Calculated properties

Task: estimate the DFT-PBEsol result for α-quartz SiO2 [P3121] (-2% biaxial strain in the (0001) plane).
Answer: lattice parameter a 4.849 Å, unit-cell edge length c 5.463 Å, density 2.691 g/cm3, average nearest-neighbor distance 1.620 Å, shortest O–neighbor distance in the first coordination shell 1.620 Å and longest O bond length in the first coordination shell 1.625 Å
As measured, unstrained SiO2 (quartz, P3121) has a = 4.913, c = 5.405 Å (298 K). As measured, unstrained SiO2 (α-quartz (low quartz), P3121) has a density of 2.65 g/cm³.